With r2SCAN on HSE06 geometries, we obtain for the fluorine–hafnium complex (F_O–Hf_Al) in alpha-aluminum oxide (charge -1, spin 1/2, about C1 symmetry, nucleus: O with 4 Al at 1.86 to 1.98 Å, 3.28 Å from the atom with the most spin) (remark: in a test radical the isotropic part was over 25% off the all-electron value) a ¹⁷O isotropic hyperfine coupling constant of -8.81 MHz and a ¹⁷O dipolar hyperfine coupling T (A∥ = a_iso + 2T) of -1.64 MHz.
With DD-PBE0 on HSE06 geometries, we obtain for the indium–magnesium complex (In_Ga–Mg_Ga) in β-gallium(III) oxide (#12) (charge 0, spin 1/2, on the Ga site with 6 O at a mean 2.00 Å and the Ga site with 6 O at a mean 2.00 Å, about C1 symmetry, nucleus: O with 3 Ga at 1.84 to 1.96 Å, 3.05 Å from the atom with the most spin) a ¹⁷O isotropic hyperfine coupling constant of -3.68 MHz, a ¹⁷O dipolar hyperfine coupling T (A∥ = a_iso + 2T) of -3.53 MHz, an e²qQ/h for ¹⁷O of 4.76 MHz and an integrated spin magnetization in the atom's Voronoi volume of 0.018 electrons.
Calculations on the fluorine–titanium complex (F_O–Ti_Zr) in monoclinic zirconium dioxide (charge 0, spin 1/2, on the O site with 3 Zr at a mean 2.09 Å, about C1 symmetry, nucleus: O with 1 Ti at 2.08 Å and 3 Zr at 2.14 to 2.24 Å, 2.08 Å from the atom with the most spin) with r2SCAN on HSE06 geometries (remark: in a test radical the isotropic part was over 25% off the all-electron value) yield a ¹⁷O isotropic hyperfine coupling constant of -0.27 MHz and a ¹⁷O dipolar hyperfine coupling T (A∥ = a_iso + 2T) of -3.43 MHz.
With HSE06 hybrid DFT, we obtain for the magnesium–hydrogen complex (Mg_Hf–H_i) in hafnia (#29) (charge 0, spin 1/2, about C1 symmetry, nucleus: O with 3 Hf at 2.02 to 2.21 Å, 2.6 Å from the atom with the most spin) (remark: this charge is never the stable one; the electron may be partly the host's own) a ¹⁷O isotropic hyperfine coupling constant of -12.9 MHz, a ¹⁷O dipolar hyperfine coupling T (A∥ = a_iso + 2T) of -11.5 MHz, an e²qQ/h for ¹⁷O of 1.93 MHz, a quadrupolar asymmetry parameter η_Q of 0.58, an integrated spin magnetization in the atom's Voronoi volume of 0.064 electrons and a l = 0 projected spin population in the atom's PAW sphere of 0.002 electrons.
With HSE06 hybrid DFT, we obtain for the zirconium–lithium complex (Zr_Si–Li_i) in low quartz (silicon dioxide) (charge 0, spin 1/2, about C2 symmetry, nucleus: O with 1 Si at 1.59 Å and 1 Zr at 1.95 Å, 1.95 Å from the atom with the most spin, mean of 2 alike) a ¹⁷O isotropic hyperfine coupling constant of 4.95 MHz, a ¹⁷O dipolar hyperfine coupling T (A∥ = a_iso + 2T) of -1.41 MHz, an e²qQ/h for ¹⁷O of -2.48 MHz, a quadrupolar asymmetry parameter η_Q of 0.05, an integrated spin magnetization in the atom's Voronoi volume of 0.031 electrons and a l = 0 projected spin population in the atom's PAW sphere of -0.001 electrons.
With DD-PBE0 on HSE06 geometries, we obtain for the yttrium–yttrium complex (Y_Hf–Y_Zr) in HZO (#7) (polar orthorhombic phase, Hf and Zr in alternate (001) planes, charge -1, spin 1/2, about C1 symmetry, nucleus: O with 2 Hf at 2.05 to 2.28 Å and 1 Zr at 2.18 Å, 2.36 Å from the atom with the most spin) (remark: this charge is never the stable one) a ¹⁷O isotropic hyperfine coupling constant of -35.2 MHz, a ¹⁷O dipolar hyperfine coupling T (A∥ = a_iso + 2T) of -44.4 MHz, an e²qQ/h for ¹⁷O of -4.35 MHz and an integrated spin magnetization in the atom's Voronoi volume of 0.271 electrons.
Calculations on an iridium atom occupying a germanium lattice site in rutile germania (#136) (charge 0, spin 1/2, about D2h symmetry, nucleus: O with 2 Ge at 1.86 to 1.89 Å and 1 Ir at 1.97 Å, 1.97 Å from the atom with the most spin, mean of 4 alike) with PBEsol on HSE06 geometries yield a ¹⁷O isotropic hyperfine coupling constant of -2.08 MHz, a ¹⁷O dipolar hyperfine coupling T (A∥ = a_iso + 2T) of -7.36 MHz, an e²qQ/h for ¹⁷O of 7.87 MHz and an integrated spin magnetization in the atom's Voronoi volume of 0.044 electrons.
With DD-PBE0 on HSE06 geometries, we obtain for F on O's site next to Ti on Mg's site in MgO (Fm-3m) (charge +1, spin 1, about C4v symmetry, nucleus: O with 5 Mg at 2.09 to 2.14 Å and 1 Ti at 2.13 Å, 2.13 Å from the atom with the most spin, mean of 4 alike) a ¹⁷O isotropic hyperfine coupling constant of 0.94 MHz, a ¹⁷O dipolar hyperfine coupling T (A∥ = a_iso + 2T) of -2.08 MHz, an e²qQ/h for ¹⁷O of 0.35 MHz and an integrated spin magnetization in the atom's Voronoi volume of 0.034 electrons.
Calculations on the aluminum–silicon complex (Al_Y–Si_Y) in cubic yttria (charge 0, spin 1/2, on the Y site with 6 O at a mean 2.28 Å and the Y site with 6 O at a mean 2.28 Å, about C1 symmetry, nucleus: O with 4 Y at 2.22 to 2.30 Å, 4.18 Å from the atom with the most spin) with DD-PBE0 on HSE06 geometries (remark: this charge is never the stable one) yield a ¹⁷O isotropic hyperfine coupling constant of -14.9 MHz, a ¹⁷O dipolar hyperfine coupling T (A∥ = a_iso + 2T) of -2.71 MHz and an integrated spin magnetization in the atom's Voronoi volume of 0.060 electrons.